[WOF₃(OH)(H₂O)] in water, distorted octahedral, singlet
functional: ωB97M-V/SMD//B3LYP-D4 with no outer waters
smallest Wiberg bond order among the W–F bonds: 0.63
highest Wiberg bond index (WBI) between W and F: 0.67
W–O(oxo) WBI: 1.87
W–hydroxido Wiberg BO: 0.99
W–O(water) Wiberg bond order: 0.21

aqueous [WF6(H2O)], capped trigonal prismatic, singlet
functional: ωB97M-V/SMD//B3LYP-D4 with no outer waters
smallest Wiberg bond order among the W–F bonds: 0.72
highest Wiberg bond index (WBI) between W and F: 0.77
W–O(water) Wiberg bond order: 0.37